DFT results

With r2SCAN, we obtain for Pb at the Σ5 symmetric tilt grain boundary on the (210) plane with [001] tilt axis in fcc Cu (substituted for Cu where the boundary is most open, one solute atom per 0.86 nm² of grain boundary) (remark: this method missed its lab check) a solute segregation energy, referenced to a substitutional site in bulk Cu (negative values favour segregation) of -1.19 eV.